First-principles data

[CCSD(T)//ωB97X-D3(BJ)] gas-phase dissociative ionization e⁻ + TiCl3(NMe2) → TiCl3 + NMe2⁺ (rearranged) + 2 e⁻ (remark: not checked against measurements; some of this molecule's thresholds have a large triples correction): thermodynamic threshold (T = 0 K) = 9.16 eV
[r2SCAN] scandium trialuminide (space group Pm-3m, No. 221), single additional Sc atom, in an Al site, the original Al pushed off it: ΔV_rel, 216-site supercell = 37.8 Å³, d_min(defect–Al) = 2.81 Å